Simulation summary

With DFT (r2SCAN), we obtain for cubic Cs2BaPuO6 (space group Fm-3m) a DOS effective mass m_d* of the conduction band of 47 m0, a N_c at 300 K of 8.1e+21 cm⁻³, an energy separation to the next conduction band of 1.05 eV, a m_h* of 2.4 m0, an effective hole mass for density of states calculations of 4.7 m0 and a VB effective density of states at 300 K of 2.6e+20 cm⁻³.
With r2SCAN+rVV10, we obtain for LaAgSeS (space group R-3m) a DOS effective mass m_d* of the conduction band of 0.54 m0, a N_c at 300 K of 9.9e+18 cm⁻³, an energy separation to the next conduction band of 0.44 eV, a m_h* of 1.6 m0, an effective hole mass for density of states calculations of 4.2 m0 and a VB effective density of states at 300 K of 2.1e+20 cm⁻³.
Calculations on tetragonal Na5LuMo4O16 (space group I4_1/a) with DFT (r2SCAN) yield a DOS effective mass m_d* of the conduction band of 4.0 m0, a N_c at 300 K of 2e+20 cm⁻³, an energy separation to the next conduction band of 0.06 eV, a m_h* of 13 m0, an effective hole mass for density of states calculations of 12 m0 and a VB effective density of states at 300 K of 1.1e+21 cm⁻³.
Calculations on orthorhombic Ca5Ge2Te2 (space group Cmce) with r2SCAN+rVV10 yield a DOS effective mass m_d* of the conduction band of 6.5 m0, a N_c at 300 K of 4.1e+20 cm⁻³, an energy separation to the next conduction band of 0.00 eV, a m_h* of 3.7 m0, an effective hole mass for density of states calculations of 9.3 m0 and a VB effective density of states at 300 K of 7.1e+20 cm⁻³.
Calculations on RbZn(SO4)Cl (space group P21/c) with DFT (r2SCAN) yield a DOS effective mass m_d* of the conduction band of 0.52 m0, a N_c at 300 K of 9.5e+18 cm⁻³, an energy separation to the next conduction band of 1.31 eV, a m_h* of 24 m0, an effective hole mass for density of states calculations of 21 m0 and a VB effective density of states at 300 K of 2.4e+21 cm⁻³.
With DFT (r2SCAN), we obtain for trigonal Y3ScC2S2 (space group P3m1) a DOS effective mass m_d* of the conduction band of 0.92 m0, a N_c at 300 K of 2.2e+19 cm⁻³, an energy separation to the next conduction band of 0.48 eV, a m_h* of 0.52 m0, an effective hole mass for density of states calculations of 0.79 m0 and a VB effective density of states at 300 K of 1.7e+19 cm⁻³.
With DFT (r2SCAN), we obtain for tetragonal Na2TlAlO4 (space group I-4) a DOS effective mass m_d* of the conduction band of 0.44 m0, a N_c at 300 K of 7.4e+18 cm⁻³, a m_h* of 3.4 m0, an effective hole mass for density of states calculations of 6.0 m0, a VB effective density of states at 300 K of 3.6e+20 cm⁻³ and a splitting of the top two valence bands of 0.13 eV.
With r2SCAN+U, we obtain for monoclinic LiCaMnF6 (space group C2/c) a DOS effective mass m_d* of the conduction band of 13 m0, a N_c at 300 K of 1.2e+21 cm⁻³, a CB1–CB2 separation within the CBM spin channel of 0.00 eV, an energy offset to the CBM of the other spin channel of 2.17 eV, a m_h* of 15 m0 and an effective hole mass for density of states calculations of 6.9 m0.